First-principles data

When PtHfIrO₆ (space group No. 31) is calculated with DFT-r2SCAN (remark: the magnetic order is undecided), the net moment is 0.02 μB per atom.
We ran DFT-r2SCAN on Zr₂Co₃Al (space group No. 166) and found that its net moment is 0.00 μB per atom.
We ran DFT-r2SCAN on Zr₅O₃ (space group No. 15) and found that its net moment is 0.00 μB per atom.
We ran DFT-r2SCAN on Cr₅B₂ (space group No. 65) and found that its net moment is 0.06 μB per atom.
When ordered ZnSn₀.₅Si₀.₅N₂ (space group No. 33) is calculated with r2SCAN+rVV10, the net moment is 0.00 μB per atom.
When CdBeO₂ (space group No. 61) is calculated with DFT-r2SCAN, the net moment is 0.00 μB per atom.
We ran DFT-r2SCAN on ZrMn3Sb8 (space group R-3) and found that its net moment is 0.77 μB per atom.
We ran vdW-DF-cx on ordered TlSbTe₀.₂₅S₁.₇₅ (space group No. 160) and found that its net moment is 0.00 μB per atom.
When half-Heusler ZrNiSi is calculated with r2SCANh, the net moment is 0.00 μB per atom.
When Co₂Au₂Se₅ (space group No. 6) is calculated with r2SCAN+rVV10 (remark: the magnetic order is undecided), the net moment is 0.18 μB per atom.
When MnPd₂Pt₂ (space group No. 12) is calculated with DFT-r2SCAN, the net moment is 0.00 μB per atom.
We ran DFT-r2SCAN on Co₁₀Be₁₁Al₅ (space group No. 123) and found that its net moment is 0.00 μB per atom.
When MgFe₄O₅ (space group No. 20) is calculated with r2SCAN+U, the net moment is 0.00 μB per atom.
We ran r2SCAN+rVV10 on PtIrBr7 (space group C222) and found that its net moment is 0.00 μB per atom.
When V4MnFe2 (space group I4/mmm) is calculated with DFT-r2SCAN, the net moment is 0.40 μB per atom.
We ran r2SCAN+U on MnNbO₃ (space group No. 2) and found that its net moment is 0.00 μB per atom.
We ran DFT-r2SCAN on Rh₄Cu (space group No. 166) and found that its net moment is 0.00 μB per atom.
We ran DFT-PBEsol on Ir₂Au₃ (space group No. 129) and found that its net moment is 0.00 μB per atom.
We ran DFT-r2SCAN on Ta₂MoN (space group No. 51) and found that its net moment is 0.00 μB per atom.
We ran r2SCAN+U on VP₂O₇ (space group No. 4) (remark: the magnetic order is undecided) and found that its net moment is 0.10 μB per atom.
When CaCl₂F₈ (space group No. 124) is calculated with r2SCAN+rVV10, the net moment is 0.00 μB per atom.
When Mn3Co4Pd (space group Amm2) is calculated with DFT-r2SCAN, the net moment is 2.33 μB per atom.
We ran DFT-r2SCAN on SrZn₃O₄ (space group No. 152) and found that its net moment is 0.00 μB per atom.
We ran rev-vdW-DF2 on SnSiS₃ (space group No. 11) and found that its net moment is 0.00 μB per atom.
When TiMo₆Se₈ (space group No. 148) is calculated with DFT-r2SCAN, the net moment is 0.00 μB per atom.
We ran r2SCAN+rVV10 on HfTaMoSe₆ (space group No. 143) (remark: the magnetic order is undecided) and found that its net moment is 0.02 μB per atom.
We ran r2SCAN+rVV10 on ZrTa₂O₇ (space group No. 46) and found that its net moment is 0.00 μB per atom.
When MgSc₂GaZrN₅ (space group No. 156) is calculated with DFT-r2SCAN, the net moment is 0.00 μB per atom.
We ran r2SCAN+rVV10 on NbRuS₄ (space group No. 44) and found that its net moment is 0.00 μB per atom.
When PdGa₂O₅ (space group No. 58) is calculated with DFT-r2SCAN, the net moment is 0.00 μB per atom.
When Cu₆GeWS₈ (space group No. 216) is calculated with DFT-r2SCAN, the net moment is 0.00 μB per atom.
We ran DFT-r2SCAN on LuFe₄B (space group No. 191) and found that its net moment is 1.40 μB per atom. As measured, LuFe4B (P6/mmm) has a saturation moment per atom of 0.87 μB (CeCo4B type, 4.2 K).